## rhombohedral NbZrSn$_2$O$_6$ (R3m)
DFT (PBE) results
remark: doubtful: it includes the strain energy of another functional's geometry
formation energy from the elements: -2.17 eV atom⁻¹

## orthorhombic VWC$_2$ (Pmm2), -2.25% biaxial strain in the (100) plane
vdW-DF-C09 results
V/N: 9.5 Å3/atom